[optB88-vdW] MgZnO2 (P3m1), P3m1 order with 50% unlike pairs: relative energy taking the P3m1 atomic ordering with 33% unlike-species pairs as zero = -2.207 meV/atom